At the PBEsol level, TaNbNi2Si2 (Pmn21) (at 16 GPa) shows a DOS near E_F (about ±0.4 eV) of 0.551 states/eV per atom.
At the HSE12s level, AgCu2Au (P4/mmm) (remark: without LO-TO splitting) shows a highest optical phonon frequency at Γ of 186 1/cm.